DFT results

compound	symmetry	system	functional	result
NaVN2	Fd-3m	-	HSE	B0 119 GPa
Y3RuSn3Ge2	P-62m	-1.5% uniaxial strain parallel to [1-100]	HSE	computed Eg 0.0 eV